Calculated properties

HfO2 (space group Pca21), La on Hf's site next to Y on Hf's site, charge -1, spin 1/2, about C1 symmetry, nucleus: Hf with 7 O at 2.03 to 2.27 Å, 2.06 Å from the atom with the most spin by PBEsol on HSE06 geometries (remark: this charge is never the stable one; the electron may be partly the host's own; the isotropic part lacks core polarization) => isotropic ¹⁷⁷Hf hyperfine coupling a -17.9 MHz, axial ¹⁷⁷Hf hyperfine coupling b (A∥ = a + 2b) -0.56 MHz